Crystal	Space group	Functional	Nb₄Ru–Ta₄Ru mixing energy (R3̄m endmembers as reference) [meV atom⁻¹]
Ta₂Nb₂Ru	#12	MACE-MPA-0 (machine-learned potential)	-48.60
TaNb3Ru	Cm	RPA@r2SCAN	12.81